First-principles data

Calculations on Cr2Pt4NiPd [I4/mmm] with SevenNet-l3i5 (machine-learned potential) yield a B_0 of 213 GPa.